Calculated properties

RuB (space group P6<sub>3</sub>/mmc) was studied in DFT-r2SCAN, where its reflectivity at 450 nm equals 52 %, its reflectivity at 550 nm equals 46 %, its reflectivity at 633 nm equals 41 % and its reflectivity at 650 nm equals 40 %. Rh<sub>2</sub>Ir<sub>2</sub>Pt (space group P-3m1) was studied in DFT-r2SCAN, where its reflectivity at 450 nm equals 71 %, its reflectivity at 550 nm equals 77 %, its reflectivity at 633 nm equals 77 % and its reflectivity at 650 nm equals 77 %.